DFT results

Q: What does rev-vdW-DF2 give for the (001) surface of Mg8AuAl2 [Immm] (7.1 Å film)?
A: The work function φ is 4.3 eV.

Task: estimate the hybrid DFT (HSE06) result for the (101) facet of SrRuGa [P4/nmm] (3.8 Å thin film).
Answer: work function φ 2.9 eV

Q: What does hybrid DFT (HSE06) give for the (010) facet of Sc2CoAs [Amm2] (10.7 Å thin film)?
A: The work function φ is 3.8 eV.

Task: estimate the DFT (PBEsol) result for the (100) facet of Zr2FeSi2 [P4/mbm] (12.3 Å thin film).
Answer: work function φ 3.8 eV

Task: estimate the DFT-LDA result for the (100) facet of cobalt digermanide [C2/m] (14.4 Å thin film).
Answer: work function φ 4.5 eV

Task: estimate the DFT (PBEsol) result for a (100) film of Pd5Ni7 (about 12 Å thick ({10-12} on the underlying hexagonal axes), with Ge for the outermost Pd).
Answer: work function φ 4.9 eV

Q: What does rVV10 give for a sheet of Sn2Te3 [R-3m] (2 layers)?
A: The work function φ is 5.1 eV.

Q: What does hybrid DFT (HSE06) give for the (101) facet of Pt4Pd5Ge4 [I4/m] (7.4 Å thin film)?
A: The work function φ is 5.1 eV.

Q: What does DFT (PBEsol) give for the (0001) surface of EuHg3 [P63/mmc] (10.1 Å film) (remark: not the ground state)?
A: The work function φ is 3.8 eV.

Task: estimate the hybrid DFT (HSE06) result for the (100) facet of Zr2Zn3 [Fdd2] (9.3 Å thin film).
Answer: work function φ 3.7 eV

Q: What does r2SCAN+rVV10 give for the (10-11) surface of V7Co6 [R-3m] (8.0 Å film)?
A: The work function φ is 4.5 eV.

Task: estimate the r2SCAN-L result for the (100) facet of SrAu5Zn [I-4m2] (10.7 Å thin film).
Answer: work function φ 4.4 eV

Q: What does DFT (PBEsol) give for the (110) surface of HfZrBi [I4mm] (13.2 Å film)?
A: The work function φ is 3.9 eV.

Task: estimate the vdW-DF-cx result for the (110) facet of CrIr2Zn [P4/mmm] (9.6 Å thin film).
Answer: work function φ 4.7 eV

Task: estimate the DFT-LDA result for a (100) slab of Ir3Ni (thickness ≈ 8 Å, Pt substituted for the outermost Ir) (remark: doubtful).
Answer: work function φ 5.5 eV

Task: estimate the DFT (r2SCAN) result for the (11-20) facet of V4AuAsN2 [P-6m2] (7.5 Å thin film).
Answer: work function φ 4.4 eV

Task: estimate the DFT (PBEsol) result for a (001) film of Ti2Co (about 10 Å thick ({100} on the underlying cubic axes), with Zr for the outermost Ti).
Answer: work function φ 4.0 eV

Task: estimate the hybrid DFT (HSE06) result for the (100) surface of LaSc2Al2 [P4/mbm] (4.3 Å film).
Answer: work function φ 3.9 eV

Q: What does DFT (r2SCAN) give for the (110) facet of ScTiAg4 [P4/mmm] (9.7 Å thin film)?
A: The work function φ is 4.1 eV.

Task: estimate the DFT (PBEsol) result for the (10-10) surface of MgVN2 [R-3m] (4.2 Å film).
Answer: work function φ 4.4 eV

Task: estimate the hybrid DFT (HSE06) result for a (010) slab of ordered GaP0.5Sb0.5 (film thickness ca. 7 Å, Miller–Bravais indices {11-20} in the hexagonal parent, In substitution at the outermost Ga positions).
Answer: work function φ 4.2 eV

Q: What does HSE12 give for the (110) facet of SrSc4Ni5 [P4/mmm] (4.5 Å thin film)?
A: The work function φ is 2.8 eV.

Task: estimate the DFT (r2SCAN) result for the (110) facet of Sc3Pd2Cu [P4/mmm] (4.6 Å thin film).
Answer: work function φ 3.4 eV

Task: estimate the hybrid DFT (HSE06) result for the (101) facet of Hf5N4 [I4/m] (11.5 Å thin film).
Answer: work function φ 3.2 eV

Task: estimate the r2SCAN+D3(BJ)-ATM result for the (0001) facet of CaMg3Cu3 [P63/m] (10.6 Å thin film).
Answer: work function φ 3.4 eV

Task: estimate the rMS-RPBEl result for the (0001) facet of Pd3Cu [P63/mmc] (8.9 Å thin film).
Answer: work function φ 4.9 eV

Task: estimate the r2SCAN+rVV10 result for a 2D form of Hf3Te2 [I4/mmm] (2 ML).
Answer: work function φ 4.1 eV

Q: What does DFT (PBEsol) give for the (11-20) facet of Hf2CSe MAX phase (5.1 Å thin film)?
A: The work function φ is 3.9 eV.

Q: What does DFT (r2SCAN) give for N substituting for O (site 2 of 2) in a sheet of MoO2Cl2 (25% N)?
A: The work function φ is 7.8 eV.

Task: estimate the DFT (PBEsol) result for the (10-10) surface of Mg2FeGa3 [P63/mmc] (13.5 Å film).
Answer: work function φ 3.8 eV

Task: estimate the rev-vdW-DF2 result for the (11-20) facet of InAuCuBi [P3m1] (8.7 Å thin film).
Answer: work function φ 4.6 eV

Task: estimate the r2SCAN+SOC result for the (110) facet of B2 VRu (16.8 Å thin film).
Answer: work function φ 4.6 eV